| formula | space group | method | result | observed |
|---|---|---|---|---|
| sanguite (potassium trichloridocuprate(II)) | P21/c, no. 14 | r²SCAN+rVV10 | calculated direct band gap 1.29 eV | - |
| PdRa2TeO6 | Fm-3m, no. 225 | HSE06 hybrid DFT | calculated direct band gap 1.77 eV; density 8.84 g cm⁻³ | - |
| Ga3Sc2 | Fdd2, no. 43 | r2SCAN meta-GGA | ΔEf -0.64 eV/atom | - |
| MnAgF3 | R-3, no. 148 | r²SCAN+U | density 4.97 g cm⁻³ | - |
| Os2Na3O7 | I4/mmm, no. 139 | r2SCAN meta-GGA | maximum local moment m_max 0.72 μB; saturation magnetization 0.00 T; abs(P(EF)) 0.0 %; E(lowest non-FM order) − E(FM) -117 meV per magnetic atom | - |
| Co3YC | Pm-3m, no. 221 | r2SCAN meta-GGA | average volume per atom 12.4 A^3/atom | - |
| TlEuSe2 | R-3m | r²SCAN+rVV10 | density 7.26 g cm⁻³; energy above the convex hull of competing phases 22 meV/atom; atomization energy per atom 3.90 eV/atom; total density of states (TDOS) at EF 0.74 per eV per atom | - |
| Bi2CaS4 | I-42d, no. 122 | r²SCAN+rVV10 | ΔEf -0.97 eV/atom | - |
| CoSc3C4 | Immm, no. 71 | DFT (PBE) | B0 181 GPa | - |
| FeOCl·H2O | Aem2 | r²SCAN+rVV10 | ΔEf -1.20 eV/atom | - |
| CuTlSb2Te4 | Cmc21, no. 36 | r²SCAN+rVV10 | ΔEf -0.14 eV/atom | - |
| Ni2NaSe2 | I4/mmm, no. 139 | r2SCAN meta-GGA | average volume per atom 18.4 A^3/atom | - |
| Co2O4H | P2/m, no. 10 | r2SCAN meta-GGA | average volume per atom 7.5 A^3/atom | - |
| MnNi2Na2Cl8 | C2/m, no. 12 | r²SCAN+U | ΔEf -1.49 eV/atom | - |
| W17Nb3 | R3m, no. 160 | r2SCAN meta-GGA | ΔEf -0.04 eV/atom | - |
| KCr2RuO6 | C2221 | r2SCAN meta-GGA | calculated bandgap 0.50 eV | - |
| double perovskite ReFeMn2O6 | - | r²SCAN+U | calculated direct band gap 0.25 eV | - |
| La2OsC2 | Pnma | r2SCAN meta-GGA | magnetic moment per atom 0.00 μB/atom | - |
| BeRbB3O6 | R3, no. 146 | r²SCAN+rVV10 | density 2.75 g cm⁻³; energy above the convex hull of competing phases 66 meV/atom; atomization energy per atom 6.33 eV/atom | - |
| MnCa2AsCl3 | P4/mmm, no. 123 | DFT (PBE) | maximum local moment m_max 4.31 μB; saturation magnetization 0.00 T; E(lowest non-FM order) − E(FM) -73 meV per magnetic atom | - |
| FeSeO5H | Cc, no. 9 | r²SCAN+U | calculated bandgap 2.72 eV | - |
| TcVCd2O6 | P21/c, no. 14 | r²SCAN+U | ΔEf -1.80 eV/atom | - |
| ordered WTe1.5Se0.5 | R3m, no. 160 | r²SCAN+rVV10 | density 9.30 g cm⁻³; energy above the convex hull of competing phases 37 meV/atom; atomization energy per atom 4.70 eV/atom | - |
| Cu3InS3 | R-3 | r2SCAN meta-GGA | magnetic moment per atom 0.00 μB/atom | - |
| YCu3S3 | R-3 | r2SCAN meta-GGA | density 5.10 g cm⁻³; energy above the convex hull of competing phases -3 meV/atom; atomization energy per atom 4.54 eV/atom | YCu3S3 (trigonal, P-3): density = 4.9 g/cm³ (X-ray) |
| Mg2K3PCl4 | R-3m, no. 166 | r²SCAN+rVV10 | magnetic moment per atom 0.00 μB/atom | - |
| barium metatantalate | Amm2, no. 38 | G0W0 with spin-orbit coupling | calculated bandgap 4.15 eV | BaTa2O6 (orthorhombic): band gap = 4.1 eV |
| Dy2SeSCl2 | Pmm2 | vdW-DF3-opt2 | ΔEf -2.23 eV/atom | - |
| GaNaK2As2 | Ibam, no. 72 | DD-r²SCANH with spin-orbit coupling | DD-r²SCANH Eg(min. direct) − Eg(fundamental) 0.00 eV | - |
| AlMg2LuSe5 | P-3m1, no. 164 | r2SCAN meta-GGA | ΔEf -1.48 eV/atom | - |
| K2CS3 | C2/c, no. 15 | r2SCAN meta-GGA | average volume per atom 32.4 A^3/atom | - |
| EuSrLi2F6 | R32, no. 155 | r2SCAN meta-GGA | average volume per atom 11.4 A^3/atom | - |